DFT results

Calculations on a neutral Al antisite on the Ca site (Al_Ca) (4-fold site) in Ca4ZnAl (space group P4/mmm) (cell size N_atoms = 24) with PBEsol yield a DOS within ~0.4 eV of EF of 0.716 states/eV per atom.
Calculations on TiNi2Si3 (space group I4/mmm) with r2SCAN yield a lattice parameter a of 3.710 angstrom, a lattice parameter c of 23.17 angstrom, a calculated density of 5.197 g/cm³, a mean NN distance of 2.299 angstrom and a minimum atomic pair distance r_min of 2.169 angstrom.
With vdW-DF-cx, we obtain for CaZn2GaAl (100) (space group Imm2) (10.2 Å thick) (remark: doubtful: it includes the strain energy of another functional's geometry) a specific surface energy of 1.37 J/m^2.
Calculations on a substitutional Ir impurity at the Lu site (Ir_Lu) in LuTaO4 (lutetium tantalate) (space group P2/c) (substituted fraction x = 1/4) with HSE06 yield a computed width of the largest electronic gap close to EF of 3.471 eV and a computed ε(lowest unoccupied) − ε(highest occupied) of 3.471 eV.
With HSE06, we obtain for a (111) slab of Ir6Al2B (~9 Å thick, indexed on the ordered crystal's axes, outermost Al replaced by Ga) a DOS within ~0.2 eV of EF of 0.531 states/eV per atom.
Calculations on PtPdV6Ge4 (space group Pm) with PET-OMat-S (machine-learned potential) yield a formation enthalpy of -0.28 eV per atom.
Calculations on In5BN3P3 (space group P3m1) with r2SCAN yield a DOS within ~0.4 eV of EF of 0.073 states/eV per atom.
With HSE06, we obtain for the (11-20) surface of Pb3Sn2STe4 (space group R3m) (8.9 Å film) a computed smallest valence-to-conduction band gap at the same k-point of 1.461 eV.